DFT results

A substitutional Mo impurity at the Mg site in ordered Mg0.5Zn0.5O in Pmc21, orthorhombic (an ordered alloy) was studied in HSE06, where its nearest-neighbour Mo–O distance, charge state +4 equals 1.75 Å, its magnitude of the Mo displacement from its lattice site for defect charge +4 equals 0.06 Å, its nearest-neighbour Mo–O distance, charge state +3 equals 1.81 Å, its magnitude of the Mo displacement from its lattice site for defect charge +3 equals 0.13 Å, its nearest-neighbour Mo–O distance, charge state +2 equals 1.91 Å and its magnitude of the Mo displacement from its lattice site for defect charge +2 equals 0.27 Å. Mo at an interstitial site in ordered inverse spinel dizinc stannate in P4122, tetragonal was studied in HSE06 (remark: this charge state isn't settled), where its nearest-neighbour Mo–O distance, charge state +6 equals 1.78 Å and its nearest-neighbour Mo–O distance, charge state +5 equals 1.90 Å.